Crystal & Case & Method & La 6s share of the extra electron's orbital in the relaxed anion [%] & La 5d share of the extra electron's orbital in the relaxed anion [%] & Share of the extra electron's orbital in the relaxed anion that lies outside the free atoms' occupied shells [%] & Root-mean-square radius of the extra electron's orbital in the relaxed anion [Å] \\
\hline
gaseous La(OMe)3 & name: trimethoxolanthanum & ωB97M-V//ωB97X-D3(BJ) & 46 & 17 & 35 & 3.3 \\
gaseous LaHEt2 & name: diethylhydridolanthanum & ωB97M-V//ωB97X-D3(BJ) & 34 & 30 & 30 & 3.0 \\